## wolframite-type NiMoO4 in P2/c
r²SCAN+U results
atomic volume: 10.6 Å³ per atom

## AsNbO₅ in Pnma, orthorhombic
r2SCAN meta-GGA results
atomic volume: 14.2 Å³ per atom